CH3N(C)CHCH(O)N(CH3)CH3 adsorbed on Co(0001)
functional: RPBE//rev-vdW-DF2
remark: the same calculation in rev-vdW-DF2 missed its lab check
ΔE_f [CH4(g)/NH3(g)/H2O(g)/H2(g) reference]: 10.16 eV

one added water molecule (whole or as two hydroxyls) in amorphous In-Ga-Zn oxide (In:Ga:Zn = 1:3:6), at a site beside a void where it rests at charge 0 as two hydroxyls, with O bonded to Ga at 1.93 Å, Zn at 2.18 Å, In at 2.28 Å, and O bonded to Zn at 2.00 Å, Zn at 2.08 Å, Ga at 2.12 Å, Fermi level at the conduction band minimum, against water vapour
functional: HSE06 (relaxed in HSE06)
remark: a learned potential made the glass; not checked against measurements, and a related check on crystals missed; without dispersion; one site in one model
defect formation energy, q = 0: -0.71 eV

SiHF adsorbed on Si-terminated ZrSi2(021) (axes c < a < b)
functional: rev-vdW-DF2
remark: this method missed its lab check
formation energy relative to HF(g), SiH4(g) and H2(g): -1.88 eV

CH3N(CH)CCH2 adsorbed on Al/Co-terminated CoAl(110)
functional: RPBE//rev-vdW-DF2
remark: the same calculation in rev-vdW-DF2 missed its lab check
formation energy relative to CH4(g), NH3(g) and H2(g): 5.95 eV

cyclo[C(CHCH3)CHCHCHCHCH] adsorbed on Ru(0001)
functional: r²SCAN+rVV10//rev-vdW-DF2
remark: the same calculation in rev-vdW-DF2 missed its lab check
formation energy relative to CH4(g) and H2(g): 5.54 eV

adsorbed CH3CHOH on Rh(111)
functional: rev-vdW-DF2
remark: this method missed its lab check
formation energy relative to CH4(g), H2O(g) and H2(g): 1.30 eV

O(ads) on Ir(111) with an existing CO coverage of 5.8 nm⁻², surface cell area 1.03 nm²
functional: optB88-vdW//rev-vdW-DF2
remark: the same calculation in rev-vdW-DF2 missed its lab check on clean surfaces
formation energy relative to H2O(g) and H2(g): 0.45 eV
ΔE_ads relative to the clean surface (positive = weaker adsorption): 0.05 eV

interstitial F in amorphous In-Ga-Zn oxide (In:Ga:Zn = 3:2:1), at a site where it rests at charge -1 as a fluoride ion, with F bonded to In at 2.11 Å, Zn at 2.23 Å, In at 2.28 Å, Zn at 2.37 Å, Fermi level at the conduction band minimum, against ½F2
functional: r²SCAN
remark: a learned potential made the glass; not checked against measurements; one site in one model
defect formation energy, q = -1: -2.53 eV

adsorbed CH3C(O)O on Mo(321)
functional: rev-vdW-DF2
remark: this method missed its lab check
formation energy relative to CH4(g), H2O(g) and H2(g): -0.17 eV

P2/RuSi(110) (CsCl-type, Ru/Si-terminated)
functional: r²SCAN+rVV10//rev-vdW-DF2
remark: the same calculation in rev-vdW-DF2 missed its lab check
formation energy relative to PH3(g) and H2(g): -1.67 eV

zirconium (P6_3/mmc), point defect Va(Zr)[0]
functional: optB86b-vdW on r²SCAN geometries
remark: not checked against measurements
energy of formation: 2.17 eV

TiCpCl2 adsorbed on Si/Ti-terminated C54-TiSi2(131) (axes a < b < c)
functional: optB88-vdW//rev-vdW-DF2
remark: the same calculation in rev-vdW-DF2 missed its lab check
ΔE_form (ref. Ti(s), CH4(g), HCl(g), H2(g)): -1.38 eV

adsorbed Mo(NH3)(CO)2 on β-phase Mo2N(001) with a mixed Mo–N termination
functional: r²SCAN+rVV10//rev-vdW-DF2
remark: the same calculation in rev-vdW-DF2 missed its lab check; the surface itself rearranges
E_form (ref. Mo(s), CH4(g), H2O(g), NH3(g), H2(g)): 1.35 eV

adsorbed CH3NN on Pt(111)
functional: RPBE//rev-vdW-DF2
remark: the same calculation in rev-vdW-DF2 missed its lab check
formation energy relative to CH4(g), NH3(g) and H2(g): 3.30 eV

interstitial oxygen in amorphous gallium zinc oxide (Ga:Zn = 1:5), at a site where it rests at charge 0 as a peroxide ion, with O bonded to Zn at 2.01 Å, Zn at 2.05 Å, Zn at 2.08 Å, and O bonded to Zn at 2.00 Å, Zn at 2.14 Å, Fermi level at the conduction band minimum, against ½O2
functional: DD-PBE0
remark: a learned potential made the glass; not checked against measurements, and a related check on crystals missed; a single hole may be bound too weakly; one site in one model; a lower form of another sort isn't counted
defect formation energy, q = -1: -0.22 eV

WHCl4 adsorbed on W(110)
functional: rev-vdW-DF2
remark: this method missed its lab check; some starts fell apart, so it may be short-lived
E_form (ref. W(s), HCl(g), H2(g)): -5.69 eV

oxygen vacancy near the a-SiO2/a-InGaZnO4 interface (model 2), d = 5.7 Å from interface 1 into a-SiO2, local coordination 2 × Si, E_F = E_V (a-InGaZnO4), μ ref. O2 molecule
functional: r²SCAN
remark: one site in one model; not checked against measurements
formation energy (q = +2): 3.70 eV
formation energy (q = +1): 5.60 eV
formation energy (q = 0): 5.26 eV

an interstitial O2 molecule in amorphous In-Zn oxide (In:Zn = 1:1), at a site beside a void where it rests at charge 0 as a triplet O2 molecule, with O bonded to Zn at 2.39 Å, and O bonded to Zn at 2.46 Å, Fermi level at the conduction band minimum, against O2 gas
functional: DD-PBE0
remark: a learned potential made the glass; not checked against measurements, and a related check on crystals missed; without dispersion; one site in one model; includes a lasting rearrangement of the glass
defect formation energy, q = -2: -0.04 eV

AlHBr on Al-terminated γ-TiAl(110)
functional: rev-vdW-DF2
remark: this method missed its lab check; some starts fell apart, so it may be short-lived
formation energy referenced to solid aluminum and HBr gas: -2.05 eV

an O vacancy near the interface of HfSiO4 on Si(001), 0.4 Å into the amorphous HfSiO4 from interface 1, the upper (001) face of Si against HfSiO4, at a site bonded to 1 Hf + 1 Si, Fermi level at the VBM of Si, against O2 molecules
functional: HSE
remark: one site in one model; a lower structure may be missing; not checked against measurements
formation energy (q = +2): 4.87 eV

adsorbed CHCHCO on Ni(111)
functional: RPBE//rev-vdW-DF2
remark: the same calculation in rev-vdW-DF2 missed its lab check
formation energy relative to CH4(g), H2O(g) and H2(g): 5.07 eV

H2O/2OH defect from one additional water molecule in a-InGaZnO4 (3 K/ps quench), at a site beside a void where it rests at charge 0 as two hydroxyls, with O bonded to Zn at 2.17 Å, In at 2.21 Å, Ga at 2.31 Å, and O bonded to Ga at 1.99 Å, In at 2.15 Å, Fermi level at the conduction band minimum, against water vapour
functional: HSE06 (relaxed in HSE06)
remark: a learned potential made the glass; not checked against measurements, and a related check on crystals missed; without dispersion; one site in one model
defect formation energy, q = 0: -0.80 eV

amorphous Cu50Ta50 with one copper atom removed, arithmetic mean over sites
functional: RPBE on r²SCAN geometries
remark: not checked against measurements; a learned potential made the glass; only 2 sites gave a value; sites were chosen for an easy hop of the host's atom
Cu vacancy formation energy, bulk copper reference: 1.05 eV

SiI2N(C(CH3)(NCH3))(CH3) adsorbed on a cobalt/silicon-terminated CoSi(100) slab
functional: rev-vdW-DF2
remark: this method missed its lab check
formation energy relative to CH4(g), NH3(g), SiH4(g), HI(g) and H2(g): -0.42 eV